Simulation summary

DFT (r2SCAN) run on rubidium potassium selenide RbKSe₅ in Cm finished: bulk modulus B0 = 19 GPa
HSE06+BSE run on strontium lanthanum tantalum oxide Sr₂LaTaO₆ in R3̄, at the lattice parameters of Ba₂LaTaO₆ (remark: doubtful) finished: binding energy of the lowest zero-momentum exciton = 0.895 eV, excitation energy of the lowest-lying bright excitonic state = 4.789 eV, refractive index n at 589 nm with electron-hole interaction = 2.131
DFT (PBEsol) run on intermetallic BaCaCu in P4/nmm finished: theoretical band gap Eg = 0.00 eV
HLE17 run on ZnCd₃Te₃Se in R3m finished: hole conductivity effective mass (directional harmonic mean) = 0.319 m_e
HISS run on CdRhNiSn in F-43m (remark: without LO-TO splitting) finished: highest-frequency Γ mode without LO–TO splitting = 186 1/cm
MACE-MPA-0 (machine-learned potential) run on manganese ruthenium phosphide MnRuP₄ in P2/m finished: heat of formation = -0.54 eV/atom
PET-OMAD-S (machine-learned potential) run on intermetallic ZrMg₂Ga in I4/mmm finished: bulk modulus B0 = 59 GPa
DFT (r2SCAN) run on dimagnesium tricarbide in Pnnm (remark: without LO-TO splitting) finished: highest-frequency Γ mode without LO–TO splitting = 1753 1/cm
hybrid DFT (HSE06) run on Co3PtN in Pm-3m, -1% biaxial strain in the (001) plane finished: N(E) within ~0.2 eV of EF = 0.226 states/eV per atom, spin polarisation of the electronic states near the Fermi level = -61.04 %, maximum local spin moment = 2.263 Bohr magnetons, energy relative to the unstrained structure = -17.69 meV per atom, mean biaxial stress (tension positive) = -1.917 GPa
DFT (LDA) run on SrPb2O2I2 in C2/m finished: CBM effective mass = 0.45 m_e
DFT (r2SCAN) run on cesium gold telluride CsAuTe₃ in C2/c finished: average distance between Te and its 2 nearest neighbours = 2.746 angstrom
DFT (PBEsol) run on Pd9Mg2Cd in P-3m1 finished: N(E) within ~0.4 eV of EF = 0.842 states/eV per atom, Hill-averaged shear modulus GH = 46.40 GPa, VRH-averaged elastic modulus E = 126.7 GPa, single-crystal elastic constant C11 = 236.2 GPa, single-crystal elastic constant C12 = 125.1 GPa, single-crystal elastic constant C13 = 110.7 GPa
hybrid DFT (HSE06) run on LiCuGa2Se2S2 in C2 finished: volume per atom = 20.8 A^3/atom
MACE-MPA-0 (machine-learned potential) run on intermetallic VCuPd₂ in I4̄m2 (remark: without LO-TO splitting) finished: highest-frequency Γ mode without LO–TO splitting = 208 1/cm
AM05 run on intermetallic Sc₃Hf₂AlRh₆ in Immm, biaxial ε∥ = -2.4%, (010) plane finished: N(E) within ~0.4 eV of EF = 0.578 states/eV per atom
DFT (PBEsol) run on intermetallic WCoPt in Imm2 finished: heat of formation = -0.18 eV/atom